{"formula": "AgPbInCl6", "sg": "P-31c", "xc": "r2SCAN+rVV10", "average volume of silver atoms by Bader partitioning [Å³]": 19.1, "average volume of lead atoms by Bader partitioning [Å³]": 24.6, "average volume of indium atoms by Bader partitioning [Å³]": 13.6, "average volume of chlorine atoms by Bader partitioning [Å³]": 30.4}